Calculated properties

Q: What does DFT (r2SCAN) give for FePt2Ag (space group R-3m)?
A: The total magnetic moment per atom is 0.94 μB/atom.

Q: What does DFT (r2SCAN) give for ZnFeV (space group P3m1, #156)?
A: The total magnetic moment per atom is 0.36 μB/atom.

Q: What does r2SCAN+U+rVV10 give for KSn2VBr8 (space group P-1)?
A: The total magnetic moment per atom is 0.00 μB/atom.

Q: What does DFT (r2SCAN) give for Zr3InS6 (space group P21/m, #11)?
A: The total magnetic moment per atom is 0.00 μB/atom.

Q: What does DFT (r2SCAN) give for Ga9Mn2Ba (space group P6/mmm, #191)?
A: The total magnetic moment per atom is 0.00 μB/atom.

Q: What does DFT (r2SCAN) give for IrRh6Cr2 (space group C2/m, #12)?
A: The total magnetic moment per atom is 0.32 μB/atom.

Experimentally, Fe3Ge (hexagonal D0_19 (ε), P63/mmc) has a saturation moment per atom of 1.65 μB (0 K).
Q: What does DFT (r2SCAN) give for Fe3Ge (space group Pm-3n)?
A: The total magnetic moment per atom is 2.00 μB/atom.

Q: What does r2SCAN+U+rVV10 give for CrTl2I6 (space group Fm-3m, #225)?
A: The total magnetic moment per atom is 0.00 μB/atom.

Task: estimate the r2SCAN+U result for Mn2Fe3SbP6O24 (space group R3, #146).
Answer: total magnetic moment per atom 0.14 μB/atom

Task: estimate the r2SCAN+rVV10 result for BiGaV2S6 (space group P21/m).
Answer: total magnetic moment per atom 0.00 μB/atom

Task: estimate the r2SCAN+U result for Cr3Co3Sb2O16 (space group P1, #1).
Answer: total magnetic moment per atom 0.29 μB/atom

Q: What does DFT (r2SCAN) give for AlFe (space group Cmmm, #65)?
A: The total magnetic moment per atom is 0.00 μB/atom.